{"formula": "Pb3GeTe3S", "sg": "R3m", "case": "temperature: 300, bands: hse06, carriers: holes, doping: 19", "xc": "strained cells' stresses (r2SCAN+rVV10)", "longitudinal modulus, as AMSET was given it [GPa]": 51}
{"formula": "CdGaSbS", "sg": "Pmn2₁, #31", "case": "temperature: 900, bands: hse06, carriers: electrons, doping: 19", "xc": "strained cells' stresses (r2SCAN)", "longitudinal modulus, as AMSET was given it [GPa]": 90}